Relaxed structures from a DFT study of a free-standing (-111) film of 6 cation layers cut from monoclinic (P21/c) ZrO2; bare, doped with 1 Sr for Zr and 1 O vacancy per 44 Å² cell

They can include metastable forms, forms that only their symmetry keeps from distorting, and reference structures, such as a clean host or a free molecule. Many lattices were held, and may come from another functional. Learned potentials proposed many of the starting structures, and made any amorphous part.

A film (47 O, 1 Sr and 23 Zr atoms), relaxed in r2SCAN+rVV10:
71
Lattice="6.7597 0 0 3.2553 6.5656 0 0 0 32" pbc="T T F"
O 8.556 4.386 6.992
O 5.565 3.527 7.43
O 0.292 0.178 7.528
O 3.397 2.373 7.941
Zr 3.561 4.491 7.881
Zr 5.408 1.575 8.149
O 7.273 6.547 8.115
Zr 2.077 0.863 8.43
Zr 7.179 4.484 8.415
O 7.374 2.317 8.949
O 5.174 5.44 9.14
O 2.36 4.633 9.482
O 5.16 1.836 10.125
O 2.366 1.127 10.512
O 6.925 4.268 10.725
Zr 7.132 2.07 11.059
O 0.184 0.021 11.236
Zr 5.404 5.637 11.298
Zr 8.88 5.014 11.483
O 4.077 4.09 11.578
Zr 3.872 2.065 11.753
O 7.373 6.426 12.08
O 1.897 2.974 12.257
O 5.809 2.243 12.627
O 5.197 6.008 13.337
O 9.12 5.252 13.709
O 3.648 1.82 13.894
Zr 7.134 6.173 14.234
O 6.939 4.144 14.441
Zr 2.137 3.231 14.476
O 7.562 1.653 14.677
Zr 5.627 2.559 14.661
Zr 3.883 6.195 14.911
O 4.125 3.976 15.245
O 5.391 0.549 15.469
O 5.828 6.412 15.82
O 1.944 3.458 16.472
O 5.867 2.788 16.908
O 3.652 5.945 17.062
Zr 3.877 3.726 17.41
Zr 5.659 0.765 17.703
Zr 2.372 0.122 17.845
O 3.758 1.679 17.801
O 7.561 5.759 17.856
Zr 7.415 3.734 18.081
O 0.832 1.525 18.472
O 5.36 4.725 18.698
O 2.549 3.884 18.847
O 5.606 0.674 19.861
O 2.546 0.371 20.056
O 7.093 3.472 20.234
Zr 0.718 1.414 20.666
Zr 5.705 4.89 20.9
O 4.396 3.373 20.982
Sr 2.353 4.613 21.006
Zr 4.142 1.416 21.202
O 7.313 5.934 21.842
O 4.164 5.998 21.946
O 2.159 2.165 21.967
O 6.14 1.736 22.171
O 5.914 4.356 23.242
O 4.044 1.339 23.364
O 8.896 4.425 23.486
Zr 7.374 5.874 23.842
Zr 5.762 2.381 24.039
Zr 2.403 2.452 24.021
Zr 4.026 5.443 23.959
O 2.289 0.063 24.632
O 5.964 0.145 24.559
O 4.076 3.449 24.842
O 7.463 2.562 25.008
